Crystal & Symmetry & Case & Functional & Result \\
\hline
indium aluminum nitride (InAlN$_2$) & Pna2$_1$ & (2 1 0) face & r2SCAN & γ$_{surf}$ 1.90 J/m^2 \\
Mg$_4$Se$_3$Te & P$\bar{4}$3m & - & r2SCAN+rVV10 & theoretical energy band gap 2.65 eV \\